Simulation summary

According to r2SCAN, KTlBa5Nb8O26 [P2] has a formation energy of -3.0 eV per atom. At the r2SCAN+rVV10 level, PbSnTe2 [Pmc21] shows a formation energy of -0.4 eV per atom. According to HSE06+D3, HgCdZn(SH)S2Cl [P21/m] has a calculated band gap of 2.5 eV. According to r2SCAN+rVV10, VTaLi2O6 [R3] has a formation energy of -2.7 eV per atom. At the r2SCAN level, the (010) surface plane of PtGe2O6 [P2_1/c] shows a surface energy of 1.5 J/m². At the r2SCAN level, Ru7Sc8Te2 [Pma2] shows a magnetic moment of 0.0 μB per atom. At the r2SCAN level, Zn2CaSrO4 [P2_1/m] shows a magnetic moment of 0.0 μB per atom. At the r2SCAN+rVV10 level, MgBe4O5 [I-4] shows a magnetic moment of 0.0 μB per atom. At the r2SCAN level, AgLa15O24 [I4/m] shows a volume of 17 Å³ per atom. According to HSE06, NdTbGaAlO6 [P-1] has a static dielectric constant of 18. According to r2SCAN+rVV10, the (111) surface plane of YCs3F6 [Ia-3] has a surface energy of 0.3 J/m². According to evGW0, Ge2TeSe [P63mc] has a calculated band gap of 0.6 eV. According to r2SCAN+rVV10, the (010) surface of Al2Te3 [Cc] has an ionization energy of 5.3 eV. According to r2SCAN+rVV10, averaged at 300 K, AlAsO4 [P2_1/c] has a mean hole mass of 1.42 mₑ. According to r2SCAN, the (710) surface plane of Nb4Mg3O12F2 [C2/c] has a surface energy of 1.1 J/m². At the r2SCAN level, interstitial H in TaIrGe [F-43m] (remark: in a cell of 12 atoms, may include the filling of a band) shows a binding energy of one added H atom of -1.87 eV.